Calculated properties

[DD-PBE0 on HSE06 geometries] monoclinic ZrO2 in P21/c, N on O's site next to Ta on Zr's site, charge +1, spin 1/2, on the O site with 3 Zr at a mean 2.09 Å, about C1 symmetry, nucleus: Zr with 6 O at 2.03 to 2.26 Å and 1 N at 2.25 Å, 2.25 Å from the atom with the most spin (remark: hardly checked against measurements for such a metal; this charge is never the stable one; the isotropic part is numerically unsure by about 3 MHz; the isotropic part lacks core polarization): a_iso(⁹¹Zr) = 8.01 MHz